{"compound": "Y3Sc2(001) surface", "space_group": "C2/c, monoclinic", "system": "thickness t = 4.1 Å", "method": "HSE06", "work function [eV]": 3.0}
{"compound": "YScO3(10-11) surface", "space_group": "R-3, rhombohedral", "system": "thickness t = 18.2 Å", "method": "PBEsol", "E_surf [J m⁻²]": 1.7}
{"compound": "Ba2CaMgN8", "space_group": "C2, monoclinic", "method": "PET-OMat-S (machine-learned potential)", "cell volume per atom [Å³ per atom]": 17}
{"compound": "Sc4TiN4(100) surface", "space_group": "I4/m, tetragonal", "system": "thickness t = 7.0 Å", "method": "HSE06", "density of electronic states g(E) within roughly 0.2 eV on either side of the Fermi level [states/eV per atom]": 0.405}